Pb2Ti3O8 (C2/m), temperature: 300, carriers: electrons, doping: 19 / AMSET in r2SCAN with spin-orbit coupling / electron mobility at 300 K (AMSET): 12 cm2/V·s / AMSET thermopower at n = 10¹⁹ cm⁻³ and T = 300 K: -290 μV/K / (S²σ)_max (n-type, T = 300 K, AMSET): 4.8 μW/(cm K²)
sodalite-type Ca4Al6O13, temperature: 300, carriers: electrons, doping: 19 / AMSET in r2SCAN / electron mobility at 300 K (AMSET): 33 cm2/V·s / AMSET thermopower at n = 10¹⁹ cm⁻³ and T = 300 K: -182 μV/K / (S²σ)_max (n-type, T = 300 K, AMSET): 2.9 μW/(cm K²)